Computed values

formula & symmetry & system & method & mean outward shift of the defect site's first shell of neighbours [Å] & largest shift of a host atom [Å] \\
\hline
TiO$_{2}$-II & Pbcn & neutral vacant O site, calculated in a cell of 24 atoms & r2SCAN & 0.082 & 0.234 \\
monoclinic SnAl$_{2}$Ga$_{2}$O$_{8}$ & C2/m & neutral vacant Al site, calculated in a cell of 39 atoms & r2SCAN & 0.150 & 0.281 \\